Calculated properties

1. tetragonal ordered AlP₀.₅Sb₀.₅ (P4̄m2, #115), [100] axis strained uniaxially by +2%: PBEsol on HSE06 bands + spin-orbit coupling μe along the stress axis at 300 K 1039 cm² V⁻¹ s⁻¹